DFT results

Task: estimate the r2SCAN with HSE06 band edges result for Zr on W's site in WO3 in P21/c (with the pure elements as reservoirs) (remark: not checked against measurements).
Answer: defect formation energy E^f for a mid-gap Fermi level -0.23 eV and equilibrium charge state for a mid-gap Fermi level -2 e

Task: estimate the r2SCAN+rVV10 result for the reaction RuO4 → RuO3* + O* at a full inhibitor layer of benzotriazole (bound by benzotriazole → C6H4N3* + ½ H2; 5.0 per nm²) on bare TiN(100) (1.78 nm² cell) (remark: not checked against measurements; the top may be a constrained point on the way into the layer).
Answer: transition-state energy relative to the separated reactants 2.01 eV and ΔE‡ shift of the TS level by the inhibitor (inhibited − uninhibited, best site on each) 9.00 eV

Q: What does rev-vdW-DF2//r2SCAN+rVV10 give for the reaction Ti(NMe2)4 → Ti(NMe2)3* + NMe2* (Ti(NMe2)4 = tetrakis(dimethylamido)titanium) at a full inhibitor layer of butanethiol (bound by BuSH → C4H9S* + ½ H2; 5.7 per nm²) on bare ruthenium(0001) (1.57 nm² cell) (remark: not checked against measurements; a surface atom is drawn up, over an unknown barrier; the top may be a constrained point on the way into the layer)?
A: The transition-state energy relative to the separated reactants is 7.07 eV and the ΔE‡ shift of the TS level by the inhibitor (inhibited − uninhibited, best site on each) is 9.37 eV.

Task: estimate the harmonic transition-state theory on rev-vdW-DF2 result for the reaction C2H2* → 2 CH* on Ir(111) precovered with 7.8 CH per nm² (1.03 nm² cell) (remark: this method missed its lab check on clean surfaces' barriers; the barrier may be too high, as the path starts above the reactants' lowest state; any barrier to entering the layer is left out).
Answer: log10 γ (reaction probability per gas-phase collision with the surface, no blocking by the layer, 300 °C) 0.0

Task: estimate the ωB97X-D3(BJ) result for gaseous PhNMe2 (name: N,N-dimethylaniline).
Answer: smallest carbon-hydrogen bond distance 1.090 Å, longest C–H bond distance 1.108 Å, smallest nitrogen-carbon bond distance 1.391 Å, longest N–C bond distance 1.449 Å, shortest carbon–carbon bond length 1.394 Å and longest C–C bond 1.412 Å

Q: What does r2SCAN give for a Zn atom (bonded to 4 O; 3.44 Å from the defect) at an O vacancy holding two H (charge 0; as two H on metals; the missing O was bonded to 2 Ga and 2 Zn; nearest metals Ga at 1.9 Å, Zn at 2.3 Å, Zn at 2.7 Å, Zn at 3.0 Å and Ga at 3.0 Å) in amorphous ternary oxide containing gallium and zinc in a mole ratio of 1 to 1 (remark: such values missed their lab check; a learned potential made the glass)?
A: The zinc-67 quadrupolar coupling C_Q is -17.0 MHz and the EFG asymmetry parameter η is 0.71.

Q: What does HSE06 (partly with r2SCAN force constants) + T-matrix and Boltzmann transport give for hafnium substituting for carbon (Hf(C)) in 4H-SiC (4H polytype, hexagonal (h) C site, neutral, Hf relaxed off the site, like an interstitial beside a vacancy, 1e20 defects/cm³, averaged over directions) (remark: the same calculation in r2SCAN missed its lab check; from a small supercell, whose images affect the defect strongly)?
A: The lattice thermal conductivity at 300 K with defect scattering from the mass difference only is 140 W/m-K and the lattice thermal conductivity at 300 K with defect scattering from force-constant changes only is 177 W/m-K.

Task: estimate the r2SCAN ΔSCF on r2SCAN+rVV10 geometries result for a C atom (in C10H25HfN2O; bonded to O and 3 C) of the adsorbed product of the step O-Hf(NEtMe)3* + tBuOH → O-Hf(NEtMe)2(OtBu)* + HNEtMe (earlier: Hf(NEtMe)4 binds at O-H and loses NEtMe as HNEtMe) on low-cristobalite SiO2 (101) facet terminated by single silanols at 4.9/nm² (coverage 0.61 per nm²) (remark: not checked against measurements; the product may have lower forms).
Answer: core-level C 1s binding-energy shift (relative to C bonded to O and 3 C in gaseous tBuOH) -0.43 eV, initial-state part of the C 1s shift (relative to C bonded to O and 3 C in gaseous tBuOH) 0.52 eV and final-state (screening) part of the C 1s shift (relative to C bonded to O and 3 C in gaseous tBuOH) -0.95 eV

Q: What does HSE06 on r2SCAN geometries give for an In atom (with a share of the trapped electrons; neighbours O at 2.11, 2.14, 2.26 and 2.46 Å; nearest metal In at 2.83 Å; 1.69 Å from the defect) at an O vacancy holding one H (charge -1; as H on metal; the missing O was bonded to 3 In and 1 Zn; nearest metals In at 1.7 Å, In at 2.3 Å, In at 2.5 Å, In at 2.5 Å and Zn at 3.5 Å) in amorphous ternary oxide containing indium and zinc in a mole ratio of 1 to 1 (remark: such values missed their lab check, which had only other elements; a learned potential made the glass; it may ionize in a larger cell; metals trap two of the electrons, and in HSE06 such forms are almost never as stable as charge +1)?
A: The nuclear quadrupole interaction constant C_Q(¹¹⁵In) is -172 MHz and the EFG asymmetry parameter η is 0.67.

Task: estimate the LAK + Boltzmann transport with a constant mean free path result for orthorhombic RuMo2B2 in Pnnm, no. 58 (r2SCAN structure, axes c < a < b) (remark: not checked against measurements).
Answer: orbital magnetoresistance with the field perpendicular to the current (three-axis average, field × mean free path = 100 T nm) 3.9 %, orbital magnetoresistance with the field perpendicular to the current (three-axis average, field × mean free path = 1000 T nm) 74 %, three-axis-averaged longitudinal orbital magnetoresistance at Bλ = 100 T·nm 2.2 % and three-axis-averaged longitudinal orbital magnetoresistance at Bλ = 1000 T·nm 30 %

Q: What does DD-RSH-CAM give for beryllium substituting for tungsten (Be(W)) in 2H-WSe2 (remark: a lower state may be missing)?
A: The trap level Et − Ev (1-/0) is 0.49 eV, the trap depth Ec − Et (1-/0) is 1.02 eV, the trap level Et − Ev (2-/1-) is 1.00 eV and the trap depth Ec − Et (2-/1-) is 0.50 eV.

Q: What does HSE06 give for magnesium substituting for gallium (Mg(Ga)) in rhombohedral GaInZnO4 in R3m, no. 160 (with the pure elements as reservoirs) (remark: a lower state may be missing; not checked against measurements)?
A: The defect formation energy E^f for a mid-gap Fermi level is -0.13 eV, the equilibrium charge state for a mid-gap Fermi level is -1 e, the formation energy in the +1 charge state with the Fermi level at the valence band maximum is 0.40 eV, the formation energy in the 0 charge state with the Fermi level at the valence band maximum is 0.82 eV and the formation energy in the -1 charge state with the Fermi level at the valence band maximum is 1.38 eV.

Q: What does RPBE//rev-vdW-DF2 give for Al(N(CH3)3) adsorbed on W(110) (remark: the same calculation in rev-vdW-DF2 missed its lab check)?
A: The formation energy referenced to solid Al and gas-phase CH4, NH3 and H2 is 1.74 eV.

Q: What does a collision-limit estimate on PBE0-D3(BJ) give for the gas-phase reaction Cd(OEt)2 → Cd(OEt) + OEt (remark: not checked against measurements)?
A: The upper-limit estimate of log10(k∞ / s⁻¹) at T = 200 °C is -8.5, the upper-limit estimate of log10(k∞ / s⁻¹) at T = 300 °C is -3.4 and the upper-limit estimate of log10(k∞ / s⁻¹) at T = 400 °C is 0.1.

Q: What does ωB97X-D3(BJ) give for the reactant complex of the gas-phase protolysis Pt(CH3)2(cod) + HCl → Pt(CH3)(cod)Cl + CH4 (singlet; cod: 1,5-cyclooctadiene)?
A: The d(H–C) for the bond formed by the reaction is 2.62 Å and the bond order (Mayer) of the H–C bond formed on going from reactants to products is 0.00.

Q: What does r2SCAN-D4//ωB97X-D3(BJ) give for the gas-phase dissociative electron attachment e⁻ + ZrCpF3 → ZrCpF2⁻ + F (remark: not checked against measurements)?
A: The thermodynamic threshold energy at 0 K is 6.08 eV.